DFT results

Bi_6 adsorbed on pristine rutile TiO2(110), lowest total energy among the structures sampled, no cluster-surface reaction / r2SCAN+rVV10 (remark: this method missed its lab check; depends on the slab's thickness) / average adatom–adatom binding energy per atom of the cluster, isolated-adatom reference (positive = attractive) 1.28 eV / E_(N−1) + E_1 − E_N (adsorbed clusters and isolated adatom) 1.10 eV / binding energy per atom relative to free atoms (positive = bound) 2.22 eV / fragmentation energy, N → 4 + 2 atoms, both fragments adsorbed 1.15 eV / fragmentation energy, N → 3 + 3 atoms, both fragments adsorbed 0.76 eV
Bi_6 cluster supported on a MoTe2 monolayer, lowest total energy among the structures sampled, no cluster-surface reaction / GGA-PBEsol (remark: the same calculation in r2SCAN+rVV10 missed its lab check) / average adatom–adatom binding energy per atom of the cluster, isolated-adatom reference (positive = attractive) 2.02 eV / E_(N−1) + E_1 − E_N (adsorbed clusters and isolated adatom) 2.46 eV / binding energy per atom relative to free atoms (positive = bound) 2.48 eV / fragmentation energy, N → 4 + 2 atoms, both fragments adsorbed 1.53 eV / fragmentation energy, N → 3 + 3 atoms, both fragments adsorbed 2.48 eV
Ir 2-mer on clean Si(100) reconstructed p(2×2) with buckled dimers, lowest-energy structure found, surface reactions included / GGA-PBEsol (remark: the same calculation in r2SCAN+rVV10 missed its lab check; may include a change of the surface itself; an atom lies within the surface; another search's cluster is lower in this method; it reacts with the surface, and a lower structure may well be missing) / average adatom–adatom binding energy per atom of the cluster, isolated-adatom reference (positive = attractive) 0.15 eV / formation energy per atom with respect to bulk metal 0.18 eV
adsorbed Re 2-mer on O-modified W(110) (2×1 adlayer, θ = 1/2, threefold-coordinated sites), lowest-energy structure found, surface reactions included / r2SCAN+rVV10 (remark: this method missed its lab check; it reacts with the surface, and a lower structure may well be missing) / average adatom–adatom binding energy per atom of the cluster, isolated-adatom reference (positive = attractive) 1.14 eV / formation energy per atom with respect to bulk metal 2.07 eV / binding energy per atom relative to free atoms (positive = bound) 5.89 eV
2-atom nickel cluster supported on clean CoSi2(111) with Si-Co-Si trilayer termination, lowest total energy among the structures sampled, no cluster-surface reaction / r2SCAN+rVV10 (remark: this method missed its lab check) / average adatom–adatom binding energy per atom of the cluster, isolated-adatom reference (positive = attractive) -0.89 eV / E_(N−1) + E_1 − E_N (adsorbed clusters and isolated adatom) -1.79 eV / formation energy per atom with respect to bulk metal 0.00 eV / binding energy per atom relative to free atoms (positive = bound) 4.85 eV
a 2-atom Ni cluster on bare wurtzite ZnO(10-10), lowest form found, unreacted with the surface / r2SCAN+rVV10 (remark: this method missed its lab check; the intact adatom is only metastable) / average adatom–adatom binding energy per atom of the cluster, isolated-adatom reference (positive = attractive) 0.52 eV / E_(N−1) + E_1 − E_N (adsorbed clusters and isolated adatom) 1.05 eV
Bi_6 cluster on a 1T-PtSe2 monolayer, lowest total energy among the structures sampled, no cluster-surface reaction / r2SCAN+rVV10 (remark: this method missed its lab check) / average adatom–adatom binding energy per atom of the cluster, isolated-adatom reference (positive = attractive) 1.52 eV / E_(N−1) + E_1 − E_N (adsorbed clusters and isolated adatom) 1.77 eV / binding energy per atom relative to free atoms (positive = bound) 2.14 eV / fragmentation energy, N → 4 + 2 atoms, both fragments adsorbed 1.33 eV / fragmentation energy, N → 3 + 3 atoms, both fragments adsorbed 2.01 eV
a 6-atom Sn cluster on bare GaAs(110), lowest form found, unreacted with the surface / rev-vdW-DF2 (remark: the same calculation in r2SCAN+rVV10 missed its lab check; the flat form isn't level) / average adatom–adatom binding energy per atom of the cluster, isolated-adatom reference (positive = attractive) 0.44 eV / E_(N−1) + E_1 − E_N (adsorbed clusters and isolated adatom) 0.63 eV / fragmentation energy, N → 4 + 2 atoms, both fragments adsorbed 1.02 eV / fragmentation energy, N → 3 + 3 atoms, both fragments adsorbed 1.24 eV
adsorbed Sn 5-mer on O-modified Mo(110) (2×1 adlayer, θ = 1/2, threefold-coordinated sites), lowest total energy among the structures sampled, no cluster-surface reaction / r2SCAN+rVV10 (remark: this method missed its lab check; a larger cell may hold a lower, longer shape) / average adatom–adatom binding energy per atom of the cluster, isolated-adatom reference (positive = attractive) -0.02 eV / E_(N−1) + E_1 − E_N (adsorbed clusters and isolated adatom) 0.26 eV / binding energy per atom relative to free atoms (positive = bound) 3.56 eV / fragmentation energy, N → 3 + 2 atoms, both fragments adsorbed 0.00 eV
Sn_4 cluster on a 1T-HfS2 monolayer, lowest total energy among the structures sampled, no cluster-surface reaction / HSE06+D3(BJ)//r2SCAN+rVV10 (remark: the same calculation in r2SCAN+rVV10 missed its lab check; the program warned about an electronic state) / average adatom–adatom binding energy per atom of the cluster, isolated-adatom reference (positive = attractive) 0.81 eV / binding energy per atom relative to free atoms (positive = bound) 2.73 eV / fragmentation energy, N → 2 + 2 atoms, both fragments adsorbed 2.19 eV
Sn_6/SiO2(101) (α-cristobalite, 2.4 OSiMe3 nm⁻², 2.4 OH nm⁻²), lowest total energy among the structures sampled, no cluster-surface reaction / HSE06+D3(BJ)//r2SCAN+rVV10 (remark: the same calculation in r2SCAN+rVV10 missed its lab check; an atom lies within the surface; may include a change of the surface itself; includes the cost of raising sunken adatoms to the surface) / average adatom–adatom binding energy per atom of the cluster, isolated-adatom reference (positive = attractive) 1.97 eV
Nb_6 cluster supported on a WSe2 monolayer, lowest total energy among the structures sampled, no cluster-surface reaction / HSE06+D3(BJ)//r2SCAN+rVV10 (remark: the same calculation in r2SCAN+rVV10 missed its lab check; the intact adatom is only metastable) / average adatom–adatom binding energy per atom of the cluster, isolated-adatom reference (positive = attractive) 2.40 eV